Simulation summary

B3LYP-D4/C-PCM gives the intermediate in the aqueous cleavage of the Si-O bond of Si(C2H5)(OH)2-OSiH3 (a cluster model of a low-k film or a silane's monolayer) by HF2⁻ (3 further explicit waters, etchant at 1 mol/L, associative path; at this point: adduct) a Si–O_LG distance (LG: leaving group) of 1.733 angstrom, a new-bond length d(Si–F) of 1.843 angstrom and a ∠(new ligand–central atom–leaving group) of 173 °.